Computed values

Task: estimate the r²SCAN result for B2Ca3O6 (space group Pnnm).
Answer: second-order elastic constant C44 30.5 GPa, second-order elastic constant C55 58.2 GPa and second-order elastic constant C66 55.4 GPa

Q: What does r²SCAN give for NbSbTi3 (space group P-1)?
A: The Sb 5p PDOS per atom integrated over occupied states is 3.8 and the centre of gravity of the occupied Sb 5p states with respect to the Fermi energy is -4.01 eV.

Q: What does r²SCAN give for Ag5Ba2Sn3 (space group Ibam)?
A: The ΔH_f is -0.35 eV atom⁻¹.

Task: estimate the r2SCAN+rVV10 result for BaPdScSe3 (space group P21/m).
Answer: absorption cross section per unit volume of a small sphere in water from 400 to 700 nm 8.1 μm²/μm³ and absorption cross section per unit volume of a small sphere in water from 700 to 1350 nm 5.3 μm²/μm³

Task: estimate the HSE result for UPu4O10 (space group I4/m).
Answer: calculated minimum direct band gap 0.68 eV

Q: What does r²SCAN give for Ag2InSc4Zn (space group R-3m)?
A: The ρ × λ (worst axis) is 15.1 ×10⁻¹⁶ Ω m².

Q: What does r²SCAN give for Li11P5Ti (space group Cm)?
A: The Ti 3d PDOS per atom integrated over occupied states is 2.7, the centre of gravity of the occupied Ti 3d states with respect to the top of the valence band is -2.20 eV, the P 3p PDOS per atom integrated over occupied states is 4.7 and the centre of gravity of the occupied P 3p states with respect to the top of the valence band is -1.88 eV.

Task: estimate the r2SCAN+rVV10 result for Bi3GeLa8Te4 (space group R-3m).
Answer: ρ × λ (worst axis) 26.7 ×10⁻¹⁶ Ω m²

Task: estimate the r²SCAN result for NbMoCr4 (space group F-43m).
Answer: magnetization 0.16 T and P(E_F) 6 %

Task: estimate the r2SCAN+rVV10 result for ordered BaSe0.25S0.75 (space group Cmmm).
Answer: bulk modulus B_0 45 GPa

Q: What does r²SCAN give for ScRhAu2 (space group I4/mmm)?
A: The Sc 3d PDOS per atom integrated over occupied states is 1.8, the centre of gravity of the occupied Sc 3d states with respect to the Fermi energy is -2.53 eV, the Rh 4d PDOS per atom integrated over occupied states is 8.6, the centre of gravity of the occupied Rh 4d states with respect to the Fermi energy is -1.72 eV, the Au 5d PDOS per atom integrated over occupied states is 9.6 and the centre of gravity of the occupied Au 5d states with respect to the Fermi energy is -4.73 eV.

Task: estimate the r²SCAN result for Ge3Y4Zn (space group Pmm2).
Answer: bulk modulus B_0 80 GPa

Task: estimate the r²SCAN result for IrNSiSr (space group P4/nmm).
Answer: average Sr Bader charge 1.52 e, average Ir Bader charge -1.60 e, average Si Bader charge 2.19 e and average N Bader charge -2.11 e

Task: estimate the r2SCAN+rVV10 result for Cs3RuO3 (space group Cmcm).
Answer: ratio of bulk to shear moduli (K/G) 2.73, speed of longitudinal sound waves 3.02 km/s, S-wave velocity V_S 1.50 km/s, Debye velocity 1.68 km/s, T_D 171 K and minimum lattice thermal conductivity κ_min 0.39 W/(m·K)

Q: What does r2SCAN + SOC give for troilite (FeS) (space group P-62c)?
A: The local orbital moment on Fe for spin quantisation along the c axis is 0.046 Bohr magnetons and the m_orb(Fe) for M ∥ a is 0.040 Bohr magnetons.

Q: What does r²SCAN give for O5PaV (space group C2/c)?
A: The Pa-site V_zz is -13.9 ×10²¹ V/m², the EFG asymmetry parameter η at the Pa site is 0.82, the V-site V_zz is -1.53 ×10²¹ V/m², the EFG asymmetry parameter η at the V site is 0.09, the absolute value of eQV_zz/h at the vanadium nucleus is 1.92 MHz and the highest ν_NQR(V) is 0.411 MHz.

Task: estimate the r2SCAN shifted to the HSE06 gap result for ordered Ba0.5Sr0.5SeO3 (space group R-3).
Answer: RI (long-wavelength limit) 1.77, electronic dielectric constant 3.15, 589 nm refractive index 1.80, Δn(λ → ∞) 0.136, 589 nm birefringence 0.145 and ν_d 40

Q: What does r2SCAN+rVV10 give for As2La6P3Se (space group C2/m)?
A: The bulk modulus B_0 is 76 GPa.

Q: What does r²SCAN give for TiNi3Al2 (space group P-3m1)?
A: The second-order elastic constant C11 is 309 GPa, the second-order elastic constant C12 is 127 GPa, the second-order elastic constant C13 is 101 GPa, the second-order elastic constant C33 is 331 GPa, the second-order elastic constant C44 is 67.6 GPa and the second-order elastic constant C14 is 32.4 GPa.

Task: estimate the r²SCAN result for TiCuSi (space group Pnma).
Answer: unscreened Drude plasma energy 2.67 eV, minimum principal-axis bare plasma energy ħω_p,min 2.32 eV, energy of the lowest plasmon mode 18.77 eV, solar energy absorption of an opaque layer 47 %, light transmittance τ_v of a 10 nm layer 26 % and bandwidth of hyperbolic dispersion 0.00 eV

In experiments on MnTe (P63/mmc), the formation enthalpy is -108.7 kJ/mol (298 K).
Q: What does r2SCAN+rVV10 give for alpha-MnTe?
A: The ΔH_f is -0.56 eV atom⁻¹.

Task: estimate the r2SCAN+rVV10 result for IrTe5 (space group C2/m).
Answer: interband contribution to ε_2 at 3 eV 11 and interband contribution to ε_2 at 5 eV 5.2

Task: estimate the r²SCAN result for N6Sc3Ti2Zr (space group C2/m).
Answer: average Sc Bader charge 1.79 e, average Zr Bader charge 2.15 e, average Ti Bader charge 1.88 e and average N Bader charge -1.88 e

Q: What does r2SCAN+rVV10 give for As5Ba8I (space group I-4)?
A: The mean atomic volume is 35.9 Å³ per atom.